First-principles data

## Fm-3m Au(111) on R-3m RbLuS2(0001)
r2SCAN+rVV10 results
shortest interatomic distance across the interface: 3.42 Å
interfacial dipole energy: 3.59 eV

## Al(100) (Fm-3m)/Pr2O2Se(01-11) (P-3m1) interface
r2SCAN+rVV10 results
shortest interatomic distance across the interface: 1.84 Å
interfacial dipole energy: 1.29 eV

## Pnma NiGe(001) on I-42d SiO2(110)
r2SCAN+rVV10 results
shortest interatomic distance across the interface: 1.81 Å

## ScB12(100) (Fm-3m)/TaON(100) (P21/c) interface
r2SCAN+rVV10 results
shortest interatomic distance across the interface: 1.39 Å
interfacial dipole energy: -0.329 eV

## Cu(111) (Fm-3m)/Sb2Te3(0001) (R-3m) interface
r2SCAN+rVV10 results
shortest interatomic distance across the interface: 2.68 Å
interfacial dipole energy: 0.744 eV

## BaO2(001) (I4/mmm)/MgAl2O4(100) (Fd-3m) interface
r2SCAN+rVV10 results
shortest interatomic distance across the interface: 1.83 Å

## Fm-3m LaBi(100) on F-43m AlAs(110)
r2SCAN+rVV10 results
shortest interatomic distance across the interface: 2.74 Å
interfacial dipole energy: -0.609 eV

## MoSi2(110) (I4/mmm)/InGaP2(100) (P-4m2) [zincblende (110)] interface
r2SCAN+rVV10 results
shortest interatomic distance across the interface: 2.27 Å
interfacial dipole energy: -0.692 eV